Computed values

r²SCAN gives monoclinic KPrSiSe4 in P2_1 a heat of formation of -1.46 eV/atom.
r2SCAN+rVV10 gives InIBr in C2 a heat of formation of -0.72 eV/atom.
r²SCAN predicts that tetragonal FeCo4 in I4/m has a heat of formation of -0.08 eV/atom.
HSE06+D3 predicts that Bi2O2(TeO3) in Aem2 has a heat of formation of -1.17 eV/atom.
r²SCAN predicts that tetragonal FeCoSn4 in I422 has a heat of formation of 0.14 eV/atom.
r²SCAN predicts that orthorhombic Sc3PtSi3 in Pnma has a heat of formation of -1.06 eV/atom.
r²SCAN gives orthorhombic CaLaPd2In4 in Amm2 a heat of formation of -0.75 eV/atom.
r²SCAN gives Na6U2Mo4O21 in P-1 a heat of formation of -2.48 eV/atom.